First-principles data

Formula  Symmetry  System  Functional  Remark  Result
β-ZnP2  P21/c  O on P's site, site 4e at 0.08 0.74 0.89  r2SCAN with HSE06 band edges  -  ε(+1/0) − Ev 0.28 eV; Ec − ε(+1/0) 1.17 eV; ε(0/−1) − Ev 1.00 eV; Ec − ε(0/−1) 0.45 eV
CuMg2GaSe4  I-42m, no. 121  Mg_Ga defect  r2SCAN with HSE06 band edges  further charges may be stable  ε(0/−1) − Ev 0.51 eV; Ec − ε(0/−1) 1.70 eV
Mg3ZnSe4  P-43m  interstitial Se  hybrid DFT (HSE06)  -  ε(+2/+1) − Ev 0.12 eV; Ec − ε(+2/+1) 3.13 eV; ε(+1/0) − Ev 0.39 eV; Ec − ε(+1/0) 2.86 eV; ε(0/−2) − Ev 2.70 eV; Ec − ε(0/−2) 0.55 eV
y-Y2Si2O7  -  H_i defect  hybrid DFT (HSE06)  -  ε(+1/−1) − Ev 4.22 eV; Ec − ε(+1/−1) 2.85 eV